First-principles data

We ran HSE06 on tetragonal ordered Ga0.2Al0.8N (I4/m, no. 87) (under an applied pressure of 4 GPa) and found that its calculated band gap is 4.95 eV.
When Sc5Nb2O12 (C2/m) (-1.5% biaxial strain in the (100) plane) is calculated with LDA, the density of states within about 0.4 eV of the Fermi level is 0.058 states/eV per atom.
We ran MS-PBEl on NbIrCo (P63/mmc) and found that its energy of formation is -0.41 eV per atom.
We ran PET-OMAD-S (machine-learned potential) on rhombohedral tellurium (Te) (R-3, no. 148) (under an applied pressure of 0.5 GPa) and found that its lowest optical phonon at the zone centre (negative if imaginary) is 75.81 cm⁻¹.